Calculated properties

[LDA] triclinic manganese disulfide (space group #2) (remark: doubtful: the gap is so narrow that the bands may be inverted): hole effective mass (harmonic mean over directions) = 1.168 m_e
[GLLB-SC] trigonal C2HfSi (space group #156): hole effective mass (harmonic mean over directions) = 0.918 m_e
[PBE+D3(BJ)] 6R-PbI2 (space group R-3m), sheet, 2 layers: hole effective mass (harmonic mean over directions) = 1.785 m_e
[r2SCAN] rhombohedral ordered In1.5Al0.5S3 (space group #146): hole effective mass (harmonic mean over directions) = 0.710 m_e
[PBE+D3(BJ)] tetragonal BiLuOS2 (space group #129), two-dimensional structure, 2-layer slab: hole effective mass (harmonic mean over directions) = 0.101 m_e
[PBE+D3(BJ)] monoclinic ordered ZrSe1.5S1.5 (space group #6), two-dimensional structure, 2-layer slab (remark: doubtful: the gap is so narrow that the bands may be inverted): hole effective mass (harmonic mean over directions) = 0.241 m_e
[PBEsol] monoclinic GeHf2N4 (space group #11) (remark: doubtful): hole effective mass (harmonic mean over directions) = 1.284 m_e
[PBE+D3] rhombohedral Sb2Se2Te (space group #166): hole effective mass (harmonic mean over directions) = 0.199 m_e
[PBE] orthorhombic germanium monoselenide, two-dimensional structure, 2-layer slab (remark: doubtful): hole effective mass (harmonic mean over directions) = 0.214 m_e
[LDA] orthorhombic sodium triselenide (space group #36): hole effective mass (harmonic mean over directions) = 0.491 m_e
[WC] rhombohedral ordered Ga0.8Al0.2P0.8As0.2 (space group #160): hole effective mass (harmonic mean over directions) = 0.216 m_e
[PBE] trigonal Al3InN6Sc2 (space group #156): hole effective mass (harmonic mean over directions) = 0.629 m_e, isotropic shear modulus μ (Hill approximation) = 62.96 GPa, Hill-averaged Young's modulus = 166.4 GPa, stiffness matrix element C11 = 257.7 GPa, stiffness matrix element C12 = 106.5 GPa, stiffness matrix element C13 = 109.1 GPa
[LDA] orthorhombic ordered Cd0.25Mg0.75Se0.25Te0.5S0.25 (space group #25): hole effective mass (harmonic mean over directions) = 0.598 m_e, isotropic shear modulus μ (Hill approximation) = 13.91 GPa, Hill-averaged Young's modulus = 38.00 GPa, maximum zone-centre phonon frequency ω_max of the modelled cell = 321.9 cm-1, Poisson's ratio from the Hill-averaged bulk and shear moduli = 0.366, polycrystalline P-wave velocity = 4.039 km s⁻¹
[LDA] monoclinic La3LuO6 (space group #8) (remark: doubtful): hole effective mass (harmonic mean over directions) = 2.786 m_e
[r2SCAN] monoclinic Ge2O6Ti (space group #15) (remark: doubtful): hole effective mass (harmonic mean over directions) = 2.521 m_e
[PBEsol] orthorhombic ordered Cd0.5Zn0.5Se0.75S0.25 (space group #42): hole effective mass (harmonic mean over directions) = 0.202 m_e, isotropic shear modulus μ (Hill approximation) = 21.50 GPa, Hill-averaged Young's modulus = 57.69 GPa, maximum zone-centre phonon frequency ω_max of the modelled cell = 281.6 cm-1, mixing energy relative to CdZnS2 and CdZnSe2 in the P-4m2 structure = 3.475 meV atom⁻¹
[PBE+D3(BJ)] orthorhombic Al4As4Ga2PSb (space group #21): hole effective mass (harmonic mean over directions) = 0.211 m_e
[PBEsol] monoclinic GaN10Sc6Y3 (space group #6) (remark: doubtful: the gap is so narrow that the bands may be inverted): hole effective mass (harmonic mean over directions) = 0.369 m_e
[rVV10] monoclinic Cl8Hg3S2Sb2 (space group #12) (remark: doubtful): hole effective mass (harmonic mean over directions) = 1.777 m_e
[r2SCAN] triclinic Ba4Pb3S8Sn (space group #1): hole effective mass (harmonic mean over directions) = 0.737 m_e, mixing energy relative to BaSnS2 and BaPbS2 in the P21/c structure = 3.725 meV atom⁻¹
[PBEsol+D3] monoclinic SSe5Sn3 (space group #8), two-dimensional structure, 2-layer slab: hole effective mass (harmonic mean over directions) = 0.385 m_e
[LDA] ZrSn2GeSi2N8 (space group Pm) (remark: doubtful): hole effective mass (harmonic mean over directions) = 1.487 m_e
[PBEsol] Na10In2Se7S (space group Pm): hole effective mass (harmonic mean over directions) = 0.486 m_e, mixing energy relative to Na5InS4 and Na5InSe4 in the P21/m structure = -0.364 meV atom⁻¹
[PBEsol+SOC] trigonal ordered Ba0.5Ca0.5ReH9 (space group #164): hole effective mass (harmonic mean over directions) = 0.556 m_e